- CH₂CNH adsorbed on the Cu (111) facet: r2SCAN+rVV10//rev-vdW-DF2 (remark: the same calculation in rev-vdW-DF2 missed its lab check on binding energies) harmonic Gibbs free energy of adsorption at 10 Pa and 200 °C 0.17 eV, harmonic Gibbs free energy of adsorption at 10 Pa and 300 °C 0.45 eV, harmonic Gibbs free energy of adsorption at 10 Pa and 400 °C 0.72 eV
- a-Ta₂O₅ (4.7 OH/nm²), bis(ethylcyclopentadienyl)ruthenium adsorbed on a full inhibitor layer of butylphosphonic acid (bound by BuPO3H2 + OH* → PC4H10O3* + H2O; 4.7 per nm²), less one molecule per cell,, 1.27 nm² cell, gas at 10 Pa: transition-state theory on r2SCAN+rVV10 (remark: not checked against measurements; one patch of a glass that a learned potential made; the reference layer relaxed to a lower form; the slab has a lower form; with estimated vibrations) log10 of the equilibrium fractional coverage of the molecular (non-dissociated) precursor state at 250 °C, ignoring its reactions -8.0
- gas-phase reaction Si(CH3)3(NHSi(CH3)3) + SiF(OSiH3)3 → SiF(CH3)3 + Si(CH3)3(NHSi(OSiH3)3), second reactant: a molecular model of a fluoride; surface modeled: silica: PW6B95-D3(BJ)//ωB97X-D3(BJ) (remark: not checked against measurements) enthalpy change from reactants to products at 298 K -21.3 kJ/mol
- SiO₂ on biaxially strained Si₀.₇₅Ge₀.₂₅(001) (in-plane lattice constant of Si), Si dangling bond (backed by two Si and one Ge, a centre of the Pb family) near the interface, 0.9 Å into the Si0.75Ge0.25 from interface 1, total charge -1, reaction: Si-H + H in a bond of the channel → bare Si + H2: r2SCAN + harmonic transition-state theory (remark: one path at one site in one model; the bonds that change differ from those named; the products have a lower arrangement; only H's modes are counted; no tunnelling; the same calculation in HSE06 missed its lab check) deuterium kinetic isotope effect (kH/kD) for the backward reaction at 125 °C 3.3, deuterium kinetic isotope effect (kH/kD) for the backward reaction at 400 °C 2.5